Simulation summary

| Formula | Space group | System | Functional | Remark | Result |
|---|---|---|---|---|---|
| amorphous Ti42C17N41 | - | - | r2SCAN | not checked against measurements; a learned potential made the glass | density 4.28 g/cm³; rough bulk modulus 150 GPa |
| amorphous In-Ga-Zn oxide (In:Ga:Zn = 1:3:6) | - | O atom (bonded to 1 Ga and 2 Zn; 3.01 Å from the defect) (the higher in coupling of 2 such) at an O vacancy holding one H (charge -1; as H on metal; the missing O was bonded to 1 Ga and 2 Zn; nearest metals Ga at 1.8 Å, Zn at 1.9 Å, Zn at 2.5 Å, Ga at 2.9 Å and Zn at 3.4 Å) | LAK on r2SCAN geometries | such values missed their lab check; a learned potential made the glass; it may ionize in a larger cell; metals trap two of the electrons, and in HSE06 such forms are almost never as stable as charge +1 | ¹⁷O quadrupole coupling C_Q (eQV_zz/h) 4.59 MHz |
| Ge | - | H<sub>i</sub> defect, at the measured lattice, charge 0, spin 1/2, about D3d symmetry, nucleus: Ge with 4 Ge at 2.44 to 2.45 Å, 7.66 Å from the atom with the most spin, mean of 6 alike | PBEsol on HSE06 geometries | this charge is never the stable one; probably depends on the cell's size | Voronoi atomic spin population ρ 0.006 electrons |
| monoclinic ZrO2 | P21/c | N on O's site next to Sc on Zr's site, charge +1, spin 1/2, on the O site with 3 Zr at a mean 2.09 Å, about C1 symmetry, nucleus: O with 3 Zr at 2.06 to 2.13 Å, 2.75 Å from the atom with the most spin | HSE06 | - | smallest-magnitude principal value of the ¹⁷O hyperfine tensor -3.97 MHz; principal component of A(¹⁷O) with the second-largest magnitude -4.04 MHz; largest-magnitude principal value of the ¹⁷O hyperfine tensor -17.0 MHz; A<sub>iso</sub>^core(¹⁷O) 3.38 MHz |
| amorphous indium gallium zinc oxide with an atomic ratio of In:Ga:Zn = 2:3:1 | - | O atom (bonded to 1 In and 2 Ga; 2.55 Å from the defect) at interstitial H (charge -1; as a hydroxyl; nearest metals Ga at 2.1 Å, Ga at 2.3 Å, In at 2.4 Å, Zn at 2.7 Å and Zn at 3.2 Å) | HSE06 on r2SCAN geometries | such values missed their lab check; a learned potential made the glass; the structure isn't a minimum in HSE06; metals trap two of the electrons, and in HSE06 such forms are almost never as stable as charge +1 | ¹⁷O quadrupole coupling C_Q (eQV_zz/h) 6.35 MHz |
| α-quartz SiO<sub>2</sub> | P3<sub>2</sub>21, #154 | (Na<sub>i</sub> + S<sub>O</sub>) complex, lowest-energy configuration for each charge state | DD-r2SCAN | not checked against measurements | charge-state transition level (0/1−) referenced to the VBM 7.46 eV |
| gas-phase reaction MoO2(acac)2 + SiH3NHSiH3 → MoO2(N(SiH3)2)(acac) + Hacac | - | second reactant: a molecular model of an imide bridge; surface modeled: silicon nitride; Hacac: acetylacetone (enol), acac: acetylacetonate | ωB97X-D3(BJ) | - | distance between the Mo and O atoms of the reacting bond in the first reactant 2.00 angstrom; Mayer bond order in reactant 1 of the Mo–O bond involved in the reaction 0.95; q<sub>Hirshfeld</sub>(Mo) in the first reactant 0.93 e; H–N bond length (reacting bond, second reactant) 1.01 angstrom; MBO(H–N) for the reacting bond in the second reactant 0.91 |
| MgO (magnesium oxide) | - | B<sub>Mg</sub> defect, spin magnetic moments of 0 and 1 μB in charge states +1 and 0, respectively | HSE06 | - | charge-state transition level (1+/0) referenced to the VBM 5.69 eV; charge-state transition level (1+/0) under the CBM 0.85 eV |
| amorphous In-Ga-Zn oxide (In:Ga:Zn = 10:1:1) | - | O atom (bonded to 3 In; 1.71 Å from the defect) at interstitial H (charge -1; as a hydroxyl; nearest metals Ga at 2.5 Å, In at 2.7 Å, In at 2.9 Å, In at 2.9 Å and In at 2.9 Å) | HSE06 on r2SCAN geometries | such values missed their lab check; a learned potential made the glass; metals trap two of the electrons, and in HSE06 such forms are almost never as stable as charge +1 | ¹⁷O quadrupole coupling C_Q (eQV_zz/h) -4.18 MHz |
| amorphous indium gallium zinc oxide with an atomic ratio of In:Ga:Zn = 1:2:1 | - | Ga atom (bonded to 4 O; 3.90 Å from the defect) at an O vacancy holding one H (charge -1; as H on metal; the missing O was bonded to 1 In and 2 Ga; nearest metals Ga at 1.9 Å, Ga at 1.9 Å, Zn at 3.0 Å, Ga at 3.1 Å and Ga at 3.2 Å) | r2SCAN | not checked against measurements; a learned potential made the glass; it may ionize in a larger cell; metals trap two of the electrons, and in HSE06 such forms are almost never as stable as charge +1; includes a lasting rearrangement of the glass; without the cell's charged background, about 0.2 eV higher per unit of positive charge; with the core hole its sign may differ | initial-state gallium 1s core-electron binding energy minus its mean value in the film without defects 0.03 eV; Ga 1s binding energy shift without final-state effects, relative to the same atom in the absence of the defect -0.01 eV |
| Ta adatom on Pt(100) | - | - | transition-state theory on r2SCAN+rVV10 | this method missed its lab check on barriers; the adatom is metastable, as it's lower once it enters or rearranges the surface; the prefactor is assumed, and may be tenfold off | Γ<sub>ex</sub> per path for adatom exchange with a surface atom at 25 °C 7.8e+09 s⁻¹; Γ<sub>ex</sub> per path for adatom exchange with a surface atom at 100 °C 2.5e+10 s⁻¹; Γ<sub>ex</sub> per path for adatom exchange with a surface atom at 250 °C 9.7e+10 s⁻¹ |
| third transition state (TS3) on the pathway in which OH⁻ attacks Si(GeH<sub>3</sub>)(SiH<sub>3</sub>)(OH)-GeH<sub>3</sub> (a cluster representing SiGe) in water and cleaves its Si–Ge bond | - | 3 further explicit waters, etchant at 1 mol/L, associative path; at this point: H transfer | ωB97M-V/SMD//B3LYP-D4 | - | partial charge on the central Si from IAO population analysis 1.11 e; IAO-derived partial atomic charge on the Ge being displaced -0.07 e |
| amorphous indium gallium zinc oxide with an atomic ratio of In:Ga:Zn = 3:2:1 | - | O atom (bonded to 1 In, 1 Ga and 1 Zn; 2.75 Å from the defect) at an O vacancy holding one H (charge +1; as H on metal; the missing O was bonded to 2 In, 1 Ga and 1 Zn; nearest metals In at 2.0 Å, In at 2.1 Å, Ga at 2.7 Å, Zn at 2.9 Å and Zn at 3.0 Å) | r2SCAN | such values missed their lab check; a learned potential made the glass | ¹⁷O quadrupole coupling C_Q (eQV_zz/h) 4.59 MHz; EFG asymmetry parameter η 0.10 |
| β-Ga<sub>2</sub>O<sub>3</sub> | - | Na<sub>Ga</sub> defect, 6-fold O-coordinated Ga site, mean distance 2.00 Å, total magnetic moment 1 μB for q = +1 and 0 μB for q = 0 | HISS | such values missed their lab check | E<sub>em</sub> for electron capture at q = +1 (vertical, if radiative) 2.33 eV; vertical photoionisation energy for electron release from charge state 0 5.20 eV |
| P-site-doped InP (F-43m) with 6.1×10²⁰ N atoms per cm³ (3.12% of that sublattice) | - | periodic impurity array (q = 0), undoped r2SCAN+rVV10 latt. params., w/o SOC | r2SCAN | not checked against measurements | ratio of free-carrier concentration in the host bands to dopant concentration 0.00 |
| monoclinic (P21/c) Hf0.5Zr0.5O2 with Al on 6.25% of the cation sites and Ta on 6.25% of the cation sites | - | clamped to the polar phase's (001) plane at 0% biaxial strain, in its own lowest orientation, one quasi-random Hf14Zr14Al2Ta2O64 cell | r2SCAN+rVV10 | - | unit-cell volume per cation site 33.99 Å3; mean biaxial stress (tension positive) 1.1 GPa |
| pristine (110) facet of Ta | - | ordered monolayer of the phosphonic acid C8H19O3P (R-PO(OH)2 → RPO3* + H2, R = octyl), 3.72 × 10¹⁴ molecules/cm², 2 per cell | r2SCAN+rVV10 on rev-vdW-DF2 geometries | this kind of calculation missed its lab check; such changes were mostly too negative | work function change upon coating -2.56 eV |
| amorphous indium gallium zinc oxide with an atomic ratio of In:Ga:Zn = 1:1:4 | - | Zn atom (bonded to 5 O at 1.90 to 2.43 Å), melt-quench model no. 5, without defects | LAK on r2SCAN geometries | such values missed their lab check; a learned potential made the glass | ⁶⁷Zn quadrupole coupling C_Q (eQV_zz/h) 29.0 MHz |
| rutile GeO<sub>2</sub> | - | N<sub>O</sub> defect, spin magnetic moments of 0 and 1 μB in charge states +3 and +2, respectively | DD-r2SCAN | it has rearranged away from the named sites; one charge is never the lowest (negative U); the same atoms are lower as another defect; a lower electronic state was found; from an extrapolated curve; such values missed their lab check | reorganization energy in charge state +2, from the optimized geometry of charge state +3 5.35 eV |
| amorphous In-Ga oxide (In:Ga = 1:1) | - | O atom (bonded to 4 In; 3.09 Å from the defect) at an O vacancy holding two H (charge 0; as two H on metals; the missing O was bonded to 2 In and 1 Ga; nearest metals Ga at 1.7 Å, In at 2.2 Å, In at 2.2 Å, In at 3.6 Å and Ga at 3.7 Å) | r2SCAN | not checked against measurements; a learned potential made the glass; with the core hole its sign may differ | initial-state oxygen 1s core-electron binding energy minus its mean value in the film without defects 0.58 eV; O 1s binding energy shift without final-state effects, relative to the same atom in the absence of the defect 0.15 eV |
| surface reaction CH<sub>4</sub>(a) → CH<sub>3</sub>(a) + H(a) on Mo(321) at a pre-existing CH<sub>3</sub> coverage of 7.2 nm⁻² | - | surface cell area 1.11 nm² | rev-vdW-DF2 | not checked against measurements; the search may have missed a lower arrangement of the layer | Δ<sub>r</sub>E for separately adsorbed species -0.42 eV |
| a-In-Zn-O (cation ratio In:Zn = 1:2) | - | O atom (bonded to 2 In and 2 Zn; 2.59 Å from the defect) at interstitial H (charge +1; as a hydroxyl; nearest metals Zn at 2.3 Å, In at 2.7 Å, Zn at 2.8 Å, In at 2.9 Å and Zn at 3.0 Å) | r2SCAN | such values missed their lab check; a learned potential made the glass; includes a lasting rearrangement of the glass | ¹⁷O quadrupole coupling C_Q (eQV_zz/h) -1.40 MHz; EFG asymmetry parameter η 0.50 |
| gaseous C2F5CH=CH2 | - | name: 3,3,4,4,4-pentafluoro-1-butene | binary-encounter-Bethe (BEB) theory on G0W0 levels//ωB97X-D3(BJ) | this method missed its lab check | total electron ionization (EI) cross-section maximum 13.2 Å² |
| second transition state in the aqueous cleavage of the Si-Br bond of Si(SiH3)3-Br (a cluster model of silicon after a halogen's etch) by HF | - | 6 further explicit waters, etchant at 1 mol/L, associative path; at this point: 2 H transfers | B3LYP-D4/C-PCM | - | Si(central)–Br(leaving) bond length 3.006 angstrom; abs(ν<sub>imag</sub>) 418 cm-1 |